At the DFT-PBEsol level, a (110)-oriented film of Ni2Pt (about 8 Å thick ({100} on the underlying cubic axes), with Fe for the outermost Pt) shows an average nearest-neighbor distance of 2.394 Å, a thickness between the outermost atoms of 5.354 Å and a nearest-neighbor distance between a substituted site and the rest of the film of 2.485 Å.
At the DFT (r2SCAN) level, the (11-20) surface of RbPb2AsBr2 (P-6m2) (4.3 Å film) shows an average nearest-neighbor distance of 2.964 Å, a film thickness (nucleus to nucleus) of 2.257 Å and a closest atom–atom distance of 2.829 Å.
According to DFT-PBEsol, the (11-20) surface of rhombohedral AuPt (R-3m) (7.0 Å film) has an average nearest-neighbor distance of 2.692 Å, a film thickness (nucleus to nucleus) of 5.620 Å and a closest atom–atom distance of 2.599 Å.
At the DFT-PBEsol level, the (010) surface of orthorhombic ordered W0.5Mo0.5Ge0.5Si1.5 (Amm2) (9.1 Å film) shows an average nearest-neighbor distance of 2.535 Å, a film thickness (nucleus to nucleus) of 7.261 Å and a closest atom–atom distance of 2.498 Å.
At the DFT (r2SCAN) level, the (001) surface of alpha-lead fluoride (Pnma) (11.5 Å film) shows an average nearest-neighbor distance of 2.381 Å, a film thickness (nucleus to nucleus) of 9.699 Å and a closest atom–atom distance of 2.269 Å.
At the PBE+D3(BJ) level, a sheet of W2MoS5Te (Cm) (2 layers) shows an average nearest-neighbor distance of 2.435 Å, a thickness between the outermost atoms of 9.893 Å and a mean interlayer distance of 6.318 Å.
According to rev-vdW-DF2, a 2D sheet of monoclinic PbGeS3 (P21/c) (2 layers) has an average nearest-neighbor distance of 2.338 Å, a thickness between the outermost atoms of 14.26 Å and a mean interlayer distance of 7.002 Å.
According to DFT-PBEsol, the (111) surface of Co3Au (Pm-3m) (8.4 Å film) has an average nearest-neighbor distance of 2.444 Å, a film thickness (nucleus to nucleus) of 6.586 Å and a closest atom–atom distance of 2.382 Å.
At the DFT-PBEsol level, the (111) surface of gold (Au) (11.8 Å film) shows an average nearest-neighbor distance of 2.872 Å, a film thickness (nucleus to nucleus) of 9.383 Å and a closest atom–atom distance of 2.865 Å.
At the DFT-PBEsol level, the (11-20) surface of rhombohedral ordered Al0.75In0.25As0.25Sb0.75 (R3m) (4.3 Å film) shows an average nearest-neighbor distance of 2.659 Å, a film thickness (nucleus to nucleus) of 4.581 Å and a closest atom–atom distance of 2.486 Å.
According to DFT-PBE, the (11-20) surface of In2Ga3As5 (R3m) (4.2 Å film) has an average nearest-neighbor distance of 2.477 Å, a film thickness (nucleus to nucleus) of 2.862 Å and a closest atom–atom distance of 2.430 Å.
At the DFT-PBE level, the (100) surface of orthorhombic scandium tantalate (ScTaO4) (Cmmm) (10.1 Å film) shows an average nearest-neighbor distance of 1.950 Å, a film thickness (nucleus to nucleus) of 9.453 Å and a closest atom–atom distance of 1.848 Å.
At the DFT-PBEsol level, the (11-20) surface of trigonal Mg3STe2 (P3m1) (4.4 Å film) shows an average nearest-neighbor distance of 2.548 Å, a film thickness (nucleus to nucleus) of 3.060 Å and a closest atom–atom distance of 2.348 Å.
At the DFT (r2SCAN) level, the (101) surface of ThCr2Si2-type Rh2BaAs2 (I4/mmm) (7.7 Å film) shows an average nearest-neighbor distance of 2.571 Å, a film thickness (nucleus to nucleus) of 6.626 Å and a closest atom–atom distance of 2.352 Å.
At the DFT-PBEsol level, a 2D sheet of PtSnSeS3 shows an average nearest-neighbor distance of 2.436 Å, a thickness between the outermost atoms of 3.146 Å, a lattice parameter a of 7.255 Å, a b-axis lattice constant of 12.52 Å, a S–neighbour distance averaged over the 3 closest atoms of 2.467 Å and a Se–neighbour distance averaged over the 3 closest atoms of 2.619 Å.
According to DFT-PBE, a (110)-oriented film of silicon disulfide (SiS2) (about 14 Å thick, with Te for the outermost S) has an average nearest-neighbor distance of 2.162 Å, a thickness between the outermost atoms of 14.61 Å and a nearest-neighbor distance between a substituted site and the rest of the film of 2.309 Å.